DFT results

HSE gives the (100) surface of Br1 F2 K1 Pb1 (No. 63) (d_slab = 8.9 Å) a mean distance to the nearest neighbour of 2.568 Å, a distance between the film's outermost nuclei of 8.786 Å and a shortest distance between two atoms of 2.244 Å.
r²SCAN gives the (100) surface of La1 Pd1 Ru1 Si2 (No. 119) (d_slab = 8.2 Å) a mean distance to the nearest neighbour of 2.494 Å, a distance between the film's outermost nuclei of 6.751 Å and a shortest distance between two atoms of 2.324 Å.
r²SCAN predicts that the (110) surface of Au1 Mg1 Sr2 (No. 123) (d_slab = 8.1 Å) has a mean distance to the nearest neighbour of 3.272 Å, a distance between the film's outermost nuclei of 5.511 Å and a shortest distance between two atoms of 3.120 Å.
r²SCAN predicts that the (001) surface of As1 Ni1 Ti2 (No. 11) (d_slab = 13.1 Å) has a mean distance to the nearest neighbour of 2.420 Å, a distance between the film's outermost nuclei of 11.27 Å and a shortest distance between two atoms of 2.342 Å.
r²SCAN gives the (11-20) surface of Au1 P1 Sr1 (No. 187) (d_slab = 4.3 Å) a mean distance to the nearest neighbour of 2.602 Å, a distance between the film's outermost nuclei of 2.122 Å and a shortest distance between two atoms of 2.371 Å.
r2SCAN+D3(BJ) predicts that a sheet of HfBiTe (R-3m) (3 layers) has a mean distance to the nearest neighbour of 2.905 Å, a height between the outermost atoms of 18.73 Å and a mean spacing of the layers of 7.361 Å.
GGA-PBEsol gives the (100) surface of InAl8 (I4/mmm) (8.8 Å film) a mean distance to the nearest neighbour of 2.682 Å, a distance between the film's outermost nuclei of 7.723 Å and a shortest distance between two atoms of 2.589 Å.
r²SCAN predicts that the (11-20) surface of In5NP3As (R3m) (8.1 Å film) has a mean distance to the nearest neighbour of 2.416 Å, a distance between the film's outermost nuclei of 7.185 Å and a shortest distance between two atoms of 2.082 Å.